Computed values

DD-PBE0 gives O interstitial in amorphous In-Ga-Zn-O (In:Ga:Zn = 1:1:2) (at a site where it rests at charge 0 as a peroxide ion, with O bonded to Ga at 1.97 Å, Ga at 2.05 Å, and O bonded to Ga at 1.92 Å, Zn at 1.95 Å) (remark: a learned potential made the glass; not checked against measurements, and a related check on crystals missed; a single hole may be bound too weakly; one site in one model; includes a lasting rearrangement of the glass; a lower form of another sort isn't counted) an E<sub>c</sub> − ε(-2/-1) of 1.90 eV and an ε(-2/-1) − E<sub>v</sub> of 1.60 eV.